DFT results

We ran r²SCAN on an In atom (with a share of the trapped electrons; neighbours O at 2.09, 2.11, 2.23 and 2.39 Å; nearest metal In at 2.87 Å; 3.2 Å from the defect) at interstitial H (charge -1; as a hydroxyl; nearest metals Ga at 2.3 Å, Zn at 2.6 Å, In at 2.8 Å, In at 2.8 Å and Zn at 2.9 Å) in InGaZnO₄ in a low-density amorphous state at 5.53 g/cm³ (remark: such values missed their lab check, which had only other elements; a learned potential made the glass; it may ionize in a larger cell; metals trap two of the electrons, and in HSE06 such forms are almost never as stable as charge +1; includes a lasting rearrangement of the glass) and found that its C_Q (e²qQ/h) of ¹¹⁵In is 330 MHz and its quadrupolar asymmetry is 0.82.

We ran LAK on r2SCAN geometries on an In atom (bonded to 6 O; 3.79 Å from the defect) at an O vacancy holding two H (charge 0; as two H on metals; the missing O was bonded to 3 In; nearest metals In at 2.0 Å, In at 2.1 Å, In at 2.3 Å, In at 2.8 Å and In at 3.3 Å) in amorphous In-Zn-O with In:Zn = 5:1 (remark: such values missed their lab check, which had only other elements; a learned potential made the glass) and found that its C_Q (e²qQ/h) of ¹¹⁵In is 205 MHz.

When an In atom (neighbours O at 2.08, 2.11, 2.14, 2.16 and 2.24 Å; nearest metal In at 3.27 Å; 2.74 Å from the defect) at interstitial H (charge +1; as a hydroxyl; nearest metals In at 2.7 Å, In at 2.7 Å, In at 2.7 Å, In at 2.8 Å and In at 2.9 Å) in amorphous In₂O₃ is calculated with HSE06 on r2SCAN geometries (remark: such values missed their lab check, which had only other elements; a learned potential made the glass), the C_Q (e²qQ/h) of ¹¹⁵In is 84 MHz and the quadrupolar asymmetry is 0.63.

When an In atom (bonded to 5 O and 1 H; to 5 O without the defect; 2.16 Å from the defect) at an O vacancy holding one H (charge +1; as H on metal; the missing O was bonded to 3 In; nearest metals In at 2.0 Å, In at 2.5 Å, Zn at 2.8 Å, In at 2.9 Å and In at 3.3 Å) in amorphous In-Ga-Zn-O (In:Ga:Zn = 4:2:3) is calculated with LAK on r2SCAN geometries (remark: such values missed their lab check, which had only other elements; a learned potential made the glass), the C_Q (e²qQ/h) of ¹¹⁵In is -333 MHz.

When an In atom (bonded to 6 O at 2.07 to 2.31 Å) in amorphous In-Ga-Zn-O (In:Ga:Zn = 2:2:1) (pristine, quenched model 5) is calculated with r2SCAN with semicore states (remark: such values missed their lab check, which had only other elements; a learned potential made the glass), the C_Q (e²qQ/h) of ¹¹⁵In is -209 MHz.

We ran HSE06 on r2SCAN geometries on an In atom (bonded to 6 O at 2.11 to 2.30 Å) in amorphous In-Ga-Zn-O (In:Ga:Zn = 2:1:2) (pristine, quenched model 3) (remark: such values missed their lab check, which had only other elements; a learned potential made the glass) and found that its C_Q (e²qQ/h) of ¹¹⁵In is 202 MHz.

When an In atom (bonded to 6 O; 3.59 Å from the defect) at an O vacancy holding two H (charge 0; as two H on metals; the missing O was bonded to 2 In and 1 Zn; nearest metals Zn at 1.9 Å, In at 2.0 Å, In at 2.1 Å, In at 3.1 Å and In at 3.4 Å) in amorphous In-Zn oxide (In:Zn = 1:1) is calculated with HSE06 on r2SCAN geometries (remark: such values missed their lab check, which had only other elements; a learned potential made the glass; includes a lasting rearrangement of the glass), the C_Q (e²qQ/h) of ¹¹⁵In is 230 MHz.

We ran HSE06 on r2SCAN geometries on an In atom (bonded to 5 O; to 6 O without the defect; 2.20 Å from the defect) at an O vacancy (charge +2; the missing O was bonded to 3 In; nearest metals In at 2.1 Å, In at 2.2 Å, In at 2.6 Å, In at 2.7 Å and Zn at 3.6 Å) in amorphous In-Ga-Zn oxide (In:Ga:Zn = 3:1:2) (remark: such values missed their lab check, which had only other elements; a learned potential made the glass) and found that its C_Q (e²qQ/h) of ¹¹⁵In is -345 MHz.